First-principles data

| Compound | Space group | Functional | Magnetic anisotropy energy density [MJ/m³] | Magnetic anisotropy energy (MAE) [meV per magnetic atom] | Spin-only saturation magnetization μ₀M_s [T] |
|---|---|---|---|---|---|
| Mg14ZnCrO16 | Pmmm | r²SCAN + spin-orbit coupling | 0.15 | 0.27 | 0.15 |